Computed values

At the r2SCAN+U level, TiAlMg30O32 (#123) shows an absolute value of eQV_zz/h at the titanium nucleus of 23.3 MHz and a highest pure quadrupole resonance frequency of titanium of 5.00 MHz.